Calculated properties

Calculations on the (110) surface plane of fluorite strontium fluoride (12.0 Å film) with MS2 yield a CBM depth below vacuum of 0.65 eV.
With PBEsol, we obtain for the (11-20) surface of GaBP2 in P3m1 (7.0 Å film) a CBM depth below vacuum of 4.29 eV.
With PBE+D3(BJ), we obtain for a two-dimensional crystal of SnSSe in P-3m1 (1 layer) (remark: doubtful) a CBM depth below vacuum of 5.36 eV.
With HSEsol, we obtain for a two-dimensional crystal of GeSe (germanium selenide) a CBM depth below vacuum of 3.27 eV.